Computed values

Within DFT-r2SCAN, Al₂Os [P6₂22] is found to have a magnetic moment of 0.00 Bohr magnetons per atom.
Within DFT-r2SCAN, Mo4Ni5Si3 [P2/m] is found to have a magnetic moment of 0.04 Bohr magnetons per atom.
Gd₂BrCl₃ [P3m1] was studied in DFT-r2SCAN (remark: the magnetic order is undecided), where its magnetic moment equals 2.67 Bohr magnetons per atom.
VCr₂O₇ [P2₁] was studied in r2SCAN+U, where its magnetic moment equals 0.00 Bohr magnetons per atom.
Ni₇O₈ [P4/mmm] was studied in r2SCAN+U+rVV10, where its magnetic moment equals 0.00 Bohr magnetons per atom.
Na2CdGeO4 [Pc] was studied in DFT-r2SCAN, where its magnetic moment equals 0.00 Bohr magnetons per atom.
IrRhLa₂Ge₂ [P-4m2] was studied in DFT-r2SCAN, where its magnetic moment equals 0.00 Bohr magnetons per atom.
Within r2SCAN+rVV10, AuLuTe₂ [R-3m] is found to have a magnetic moment of 0.00 Bohr magnetons per atom.
Within DFT-r2SCAN, caesium lithium sulphate [F-43m] is found to have a magnetic moment of 0.00 Bohr magnetons per atom.
Within r2SCAN+rVV10, SnCu₃Cs₂F₁₂ [R-3m] (remark: the magnetic order is undecided) is found to have a magnetic moment of 0.06 Bohr magnetons per atom.
Within DFT-r2SCAN, AuTlCl₆ [F-43m] is found to have a magnetic moment of 0.00 Bohr magnetons per atom.
Within r2SCAN+rVV10, ZnLiCl₃ [Cmc2₁] is found to have a magnetic moment of 0.00 Bohr magnetons per atom.
Cr₄F₁₁ [C2/c] was studied in r2SCAN+U, where its magnetic moment equals 0.00 Bohr magnetons per atom.
RbBeF3 [P212121] was studied in DFT-r2SCAN, where its magnetic moment equals 0.00 Bohr magnetons per atom.
AgNaI₂ [R-3m] was studied in DFT-r2SCAN, where its magnetic moment equals 0.00 Bohr magnetons per atom.
Pt₂MgSc [Fm-3m] was studied in DFT-r2SCAN, where its magnetic moment equals 0.00 Bohr magnetons per atom.
Within r2SCANh, ZnMg₃Se₄ [P-43m] is found to have a magnetic moment of 0.00 Bohr magnetons per atom.
Fe2Co3RhSi2 [P-4m2] was studied in r2SCAN+rVV10, where its magnetic moment equals 1.47 Bohr magnetons per atom.
antifluorite potassium hexachlororhenate(IV) was studied in DFT-HSE06, where its magnetic moment equals 0.00 Bohr magnetons per atom.
Within DFT-r2SCAN, magnesium iron hexahydride [P-3m1] is found to have a magnetic moment of 0.00 Bohr magnetons per atom.
Within r2SCAN+rVV10, PdCuRb₂Cl₆ [P2₁] is found to have a magnetic moment of 0.10 Bohr magnetons per atom.
PNH₂I₄ [P1] was studied in optB86b-vdW, where its magnetic moment equals 0.00 Bohr magnetons per atom.
InKTe₂ [I-4m2] was studied in HSEsol, where its magnetic moment equals 0.00 Bohr magnetons per atom.
Within DFT-PBE, BaAgOBr [Pmma] is found to have a magnetic moment of 0.00 Bohr magnetons per atom.